First-principles data

With PBE, we obtain for AlInN2 (space group P4/mmm) a computed energy gap of 1.29 eV. Measurements on Al0.5In0.5N (alloy, wurtzite, P63mc) find an optical gap of 2.56 eV (film, sputtered on sapphire, degenerate n-type 10^20-10^21 cm-3, Burstein-Moss shifted).
With PBEsol, we obtain for a (11-20)-oriented surface of rhombohedral ordered Ga₀.₂Al₀.₈Sb (space group R3m, no. 160) (6.5 Å thick) a mean nearest-neighbour distance of 2.663 Å, a slab thickness between the outermost nuclei of 4.899 Å and a shortest nearest-neighbor distance of 2.639 Å.
Calculations on the (010) surface of AlTaO4 (space group Pbcn) (11.3 Å film) with PET-MAD-S 1.6 (machine-learned potential) yield a surface energy of 1.40 J/m².
Calculations on a (010)-oriented surface of orthorhombic magnesium orthosilicate (space group Pbam, no. 55) (13.2 Å thick) with PBEsol yield a computed minimum vertical band gap of 3.675 eV. Experimentally, bulk Mg2SiO4 (forsterite, Pnma) has a band gap of 8.7 eV (300 K, normal-incidence specular reflectance).
With MS2, we obtain for a germanium-for-aluminum substitution in WZ aluminum arsenide (1-in-18 replacement) (remark: doubtful: it includes the strain energy of another functional's geometry) a substitution energy of 1.96 eV.
With PBEsol, we obtain for the (001) surface of GeSiO4 (space group P21) (14.1 Å film) an electron affinity of 5.23 eV.
With PBEsol+D3(BJ), we obtain for monoclinic SnSi₂N₄ (space group P2₁/m, no. 11) a conduction-band effective mass of 0.43 m0.
With PBE, we obtain for the (110) surface of BNbO4 (space group I41/amd) (6.7 Å film) a surface energy of 1.22 J/m².
With PBEsol, we obtain for trigonal Mg₂Zn₂S₃Se (space group P3m1, no. 156) an a of 3.944 Å and a unit cell dimension c of 12.86 Å.
With revPBE, we obtain for PtCoOSe (space group R3m) a mean Fermi velocity ⟨v_F⟩ of 2.994 10⁵ m/s.
With PBE, we obtain for orthorhombic GaAl₃P₃As (space group Pmm2, no. 25) an a of 3.932 Å, a unit-cell parameter b of 3.935 Å and a unit cell dimension c of 11.12 Å.
With r²SCAN+rVV10, we obtain for a (110)-oriented surface of zinc-blende mercury sulfide (4.2 Å thick) (remark: doubtful: it includes the strain energy of another functional's geometry) a surface energy of 0.29 J/m².
Calculations on a (100)-oriented surface of tetragonal ordered InSb₀.₅As₀.₅ (space group P-4m2, no. 115) (20.4 Å thick) with PBEsol0 yield an electron affinity of 4.14 eV.
With HSE06, we obtain for a (100)-oriented surface of tetragonal LiMgAs (space group P4/nmm, no. 129) (7.9 Å thick) a VBM depth below vacuum of 3.76 eV.
Calculations on trigonal EuAl₂Si₂ (space group P-3m1, no. 164) with PBE yield a maximum local spin moment of 6.498 Bohr magnetons.
With PBEsol, we obtain for orthorhombic ordered Nb₀.₅Ta₀.₅Si (space group Pmm2, no. 25) an electronic density of states near the Fermi level (within about 0.4 eV) of 0.406 states/eV per atom.